Simulation summary

Crystal & Symmetry & Functional & Remark & net magnetic moment μ [μB per atom] \\
\hline
tetragonal U-Pt-Sn compound U2Pt2Sn & P42/mnm, #136 & r2SCAN & the magnetic order is undecided & 0.02 \\
rhombohedral gold scandium indium fluoride (AuSc7In8F48) & R-3, #148 & r2SCAN & the magnetic order is undecided & 0.03 \\
cubic zirconium ruthenium hydride (ZrRuH3) & Pm-3m, #221 & r2SCAN+rVV10 & the magnetic order is undecided & 0.00 \\
rhombohedral Ca2GaSbO6 & R-3, #148 & r2SCAN & - & 0.00 \\